First-principles data

Within DFT-LDA, Mg2PtO4 [Imma, no. 74] (-0.75% uniaxial strain along [001]) is found to have a lattice constant a of 5.885 Å, a lattice constant b of 6.115 Å, a lattice constant c of 8.355 Å, a density of 6.797 g/cm³, a mean distance to the nearest neighbour of 1.981 Å and a shortest distance from O to its first shell of neighbours of 1.929 Å.